Calculated properties

Ta5W17Ge2 (space group P4mm, No. 99) by r2SCAN => net magnetic moment μ 0.0 Bohr magnetons per atom
CaCo2Si2 (space group P4/nmm, No. 129) by r2SCAN => ρ_calc 4.87 g cm⁻³, energy above the convex hull of competing phases 99 meV/atom, cohesive energy per atom 4.62 eV atom⁻¹, density of states at the Fermi level 0.58 per eV per atom
AgMgZnAlO4 (space group Pc, No. 7) by HSE06 => computed Eg^dir 2.86 eV, computed band gap with SOC 2.56 eV
Ca2La2Mn2O9 (space group P321) by HSE06 => volume 13 Å³/atom
CdZn(NH2)F3 (space group Pmn21), (102) surface by r2SCAN => surface energy per unit area 0.5 J m⁻²
HfMo3Cl10 (space group C2/m, No. 12) by HSE06 => computed band gap 3.9 eV
Bi2O5 (space group C2/c, No. 15) by HSE06 => volume 13 Å³/atom
Y7Cu16AuO32 (space group P1) by HSE06 => volume 11 Å³/atom
InGa3Sb3As (space group P3m1) by HSE06 => computed band gap 0.5 eV
OsTaO6(100) surface (space group Fm-3m, No. 225) by r2SCAN (remark: on (100), nearest to O) => r²SCAN barrier height Eb for dissociative chemisorption of gaseous H2 0.66 eV, r2SCAN activation energy for dissociation of adsorbed H2 0.80 eV, energy of the H2 dissociation transition state with the r2SCAN functional 0.66 eV
LiCuZnSiS4(010) surface (space group Pc, No. 7) by r2SCAN => surface energy per unit area 0.4 J m⁻²
Na3LaO3 (space group R-3, No. 148), H interstitial (H_i) by the study of a defect in HSE06 (on r²SCAN+rVV10's structures) => interstitial H donor level below the CBM (HSE06) 0.98 eV, HSE06 defect acceptor level above the VBM 3.35 eV, HSE06-calculated depth ΔE of the deepest defect level from the closer of Ec and Ev 0.98 eV